DFT results

DFT-r2SCAN run on TlMgSc(0001) in P6₃/mmc, hexagonal finished: surface energy σ = 1.06 J/m^2
DFT-r2SCAN run on Fe₂Mn₂N(001) in P4/mmm, tetragonal finished: surface energy σ = 1.83 J/m^2
DFT-r2SCAN run on Nb3Au in Pm-3n, (110) surface finished: surface energy σ = 2.52 J/m^2
DFT-r2SCAN run on ZnNi₂Sc(110) in Fm3̄m, cubic, no spin finished: surface energy σ = 1.51 J/m^2